DFT results

1. perovskite BaTiO3 with 2 Y for Ba and 1 Ba vacancy in 8 formula units, lowest arrangement found, stress-free, space group P4mm, pseudocubic axes a ≤ b ≤ c: GGA-PBEsol (remark: the same calculation in r2SCAN+rVV10 missed its lab check; functionals give different forms of the perovskite cell; the cell is polar, so this may be a frozen ferroelectric's response) soft TO mode frequency for E ∥ a 189 cm^-1, ω_soft (E ∥ b) 189 cm^-1, soft phonon frequency for polarization along c 169 cm^-1, soft-mode fraction of the ionic dielectric constant along a 0.20, soft-mode share of the b-axis lattice permittivity 0.20, fractional soft-mode contribution to ε_ion along c 0.18
2. single gas-phase pair of neutral In and Tl atoms, lowest electronic state found, relative to the separate atoms: scalar-relativistic PBE0 (remark: not checked against measurements) V(r = 0.9 Å) 527.3 eV, V(r = 1 Å) 336.9 eV, V(r = 1.1 Å) 220.2 eV
3. gas-phase dissociative ionization e⁻ + SiH(OEt) → SiH⁺ + OEt + 2 e⁻: PBE0-D3(BJ)//ωB97X-D3(BJ) (remark: not checked against measurements; a structure keeps a stray imaginary mode) minimum energy thermochemically required for the reaction at 0 K 12.48 eV
4. gas-phase dissociative ionization e⁻ + SnMe3(OAc) → SnMe2(OAc) + CH3⁺ + 2 e⁻: PBE0-D3(BJ)//ωB97X-D3(BJ) (remark: not checked against measurements) minimum energy thermochemically required for the reaction at 0 K 12.87 eV
5. tetragonal Ru2Al3 in I4/mmm, F at a vacancy trap on the Al sublattice, the lowest of the inequivalent Al sites, F next to 4 Al and 1 Ru, including the vacancy's formation, F taken from HF with release of H2, removed Al referred to the pure element: r²SCAN (remark: not checked against measurements) energy of solution ΔE_sol (ZPE not included) 4.08 eV, dissolution energy including zero-point vibrational energy 4.01 eV
6. clean (111) facet of Pt, HfCl4 adsorbed on a full inhibitor layer of aniline (bound by aniline → aniline*; 1.8 per nm²), less one molecule per cell,, 1.67 nm² cell: optB88-vdW//r2SCAN+rVV10 (remark: not checked against measurements) E_ads of the molecule (negative = bound) -2.36 eV
7. N-for-O substitution at the (100)-plane 180° ferroelectric domain wall in o-phase (Pca2_1) HfO2, with the tetragonal pattern kept and the polar layers in register, charge -1, defect at (0.25, 0.25, 0.25) of the non-polar parent's cell, 4-fold O site, one defect per 51 Å² of wall: r2SCAN+rVV10 distance from N to its nearest bonded neighbor at the lowest-energy domain-wall site 2.06 Å, Bader charge of N at its most stable site at the domain wall -1.75 e, shortest bond length of N in the energetically favoured domain 2.07 Å, net Bader charge of N in the lower-energy domain -1.74 e
8. alpha-quartz SiO2 in P3221, silicon–oxygen divacancy (V_Si–V_O), charge +1, spin 1/2, about C1 symmetry, nucleus: O with 2 Si at 1.58 to 1.62 Å, 2.39 Å from the atom with the most spin: PBEsol on HSE06 geometries (remark: this charge is never the stable one) ¹⁷O isotropic hyperfine coupling constant -6.65 MHz, uniaxial hyperfine constant b of the oxygen-17 nucleus (A∥ = a + 2b) -10.6 MHz, e²qQ/h for ¹⁷O -4.46 MHz, local spin population from Voronoi analysis 0.061 electrons
9. surface step HCl* -> Cl* + H* on MnP-type RhSi (011), Si-terminated, in the b < a < c axis setting: harmonic transition-state theory on rev-vdW-DF2 (remark: this method missed its lab check on barriers) log10 of the forward rate constant in s⁻¹ at 200 °C 11.5, log10 of the forward rate constant in s⁻¹ at 300 °C 11.6, log10 of the forward rate constant in s⁻¹ at 400 °C 11.7, lg(k_rev/s⁻¹) at 300 °C, site-normalised, unit coverages 1.5, log10 of the fraction of gas-phase collisions with the surface that lead to reaction at 300 °C -0.2
10. one F atom replacing one O atom in amorphous In-Ga-Zn oxide (In:Ga:Zn atomic ratio 3:1:2): DD-PBE0 (remark: a learned potential made the glass; not checked against measurements; some sites trap no further electrons; some of its traps are shallow in r2SCAN, and may ionise in a larger cell) σ of ε(+1/-1) over sites 0.33 eV
11. 4H-SiC in P63mc, O-As pair (O_i–As_Si), 4H polytype, charge 0, spin 1/2, on the quasi-cubic site of Si, about C1 symmetry, nucleus: Si with 4 C at 1.88 to 1.89 Å, 2.73 Å from the atom with the most spin: PBEsol on HSE06 geometries (remark: this charge is never the stable one; probably depends on the cell's size; rough, as it's sensitive to the k-mesh; the isotropic part lacks core polarization) ²⁹Si isotropic hyperfine coupling constant -31.0 MHz, axial spin-dipolar term b of the ²⁹Si A-tensor (A∥ = a_iso + 2b) -1.60 MHz
12. decomposition of chemisorbed or physisorbed CH2NH to surface-bound CHNH and H on Co/Si-terminated CoSi2(110): optB88-vdW//rev-vdW-DF2 (remark: not checked against measurements) ΔE_rxn (species adsorbed separately) 0.24 eV
13. (-201)-oriented freestanding β-Ga2O3 (C2/m) film 2 cation layers thick, indexed on a 12.2 × 3.0 × 5.8 Å cell, bare: r2SCAN+rVV10 (remark: not checked against measurements; the film left that phase as it relaxed, and what it became depends on the search) avg. O bond length (O CN = 2, higher-E_vac side) 1.76 Å, mean Bader charge qB of oxygen with 2 cation neighbours at the face where the vacuum level is higher -1.23 e, avg. O bond length (O CN = 3, higher-E_vac side) 1.88 Å, mean Bader charge qB of oxygen with 3 cation neighbours at the face where the vacuum level is higher -1.29 e, avg. O bond length (O CN = 4, higher-E_vac side) 2.01 Å, mean Bader charge qB of oxygen with 4 cation neighbours at the face where the vacuum level is higher -1.32 e
14. Y-doped wurtzite GaN with Y on 8.33% of cation sites, (0001) film at 0% biaxial strain, one quasi-random Ga44Y4N48 cell: GGA-PBEsol (remark: not checked against measurements) kt^2 3.4 %
15. gas-phase dissociation AlH2(NMe3)⁻ → AlH2⁻ + NMe3: ωB97M-V//ωB97X-D3(BJ) (remark: not checked against measurements) E_diss at 0 K 0.38 eV
16. Cu2O(100) with 5.6 bridging OH/nm² (model of native copper oxide), reaction Ru(tmm)(CO)3 → Ru(tmm)(CO)2* + CO (Ru(tmm)(CO)3 = tricarbonyl(trimethylenemethane)ruthenium) at a full inhibitor layer of aniline (bound by aniline + OH* → C6H6N* + H2O; 4.2 per nm²), less one molecule per cell,, 1.43 nm² cell: HSE06-D3(BJ)//r2SCAN+rVV10 (remark: not checked against measurements; from a constrained structure, not a true saddle) transition-state energy relative to the separated reactants 1.70 eV, barrier height measured from the adsorbed state 2.38 eV, ETS(inhibited) − ETS(uninhibited), each at its best site 0.68 eV
17. monoclinic B4C in Cm, Sn substitutional on C, on the 2a site with 6 B neighbours at a mean 1.74 Å: r²SCAN net atomic charge of Sn from Bader analysis, defect charge state 0 0.75 e, net atomic charge of Sn from Bader analysis, defect charge state -2 0.79 e
18. H + TiBr4 → HBr + TiBr3 (abstraction, gas phase): r2SCAN-D4//ωB97X-D3(BJ) (remark: the same calculation in ωB97M-V missed its lab check on transition metals' reaction enthalpies) reaction enthalpy ΔHr (298 K) -27.7 kJ/mol
19. (100) 180° domain wall in orthorhombic Pca21 Hf0.5Zr0.5O2, with the tetragonal pattern reversed and the polar layers in register, cations ordered in planes that alternate along c, at -1% biaxial strain across the polar axis: r2SCAN+rVV10 (remark: not checked against measurements) calculated bandgap energy (of a single domain, on the supercell's k-mesh) 4.5 eV, calculated bandgap energy (with the walls, on the supercell's k-mesh) 4.4 eV, valence-band offset relative to a single domain 0.14 eV, CBM shift with respect to the single domain 0.00 eV
20. ZrO2 in Pca21, Pb on Zr's site: G0W0 from r2SCAN + r2SCAN relaxation energies (remark: spin-orbit coupling matters here, and is left out; the host's gap may be too narrow; the carriers probably lie mostly on the host's atoms; not converged with the cell's size; not checked against measurements) trap level Et − Ev (0/2-) 2.86 eV
21. gas-phase dissociative electron attachment e⁻ + ZnH(OiPr) → ZnH + OiPr⁻: B2GP-PLYP-D3(BJ)//ωB97X-D3(BJ) (remark: not checked against measurements) minimum energy thermochemically required for the reaction at 0 K 2.08 eV
22. c-Si, C-vacancy complex (V_Si–C_Si), net spin 0 μB at charge 0 and 1 μB at charge -1: DD-r2SCAN (remark: the spin is unsure; may be a broken-symmetry spin state) mass-weighted atomic displacement between the relaxed 0 and -1 charge states 0.90 amu^½ Å, peak atomic displacement for the 0/-1 charge-state pair 0.08 Å
23. elementary step SiH3F* + * → SiH2F* + H* on tetragonal WSi2(112) with Si termination: r2SCAN+rVV10//rev-vdW-DF2 (remark: not checked against measurements) ΔE_rxn (species adsorbed separately) -1.29 eV
24. reaction Ru(C6H6)(chd)* + O* → Ru(cyclo[CH2CHCHCHCHCH])(C6H6)* + OH* on Ru(10-15), chd: 1,3-cyclohexadiene: harmonic transition-state theory on RPBE//rev-vdW-DF2 log10 of the forward rate coefficient in s⁻¹ per surface site at 200 °C, for unit coverages of the reactants -3.8, log10 of the forward rate coefficient in s⁻¹ per surface site at 300 °C, for unit coverages of the reactants -0.8, log10 of the forward rate coefficient in s⁻¹ per surface site at 400 °C, for unit coverages of the reactants 1.3, lg(k_rev/s⁻¹) at 300 °C, site-normalised, unit coverages -15.6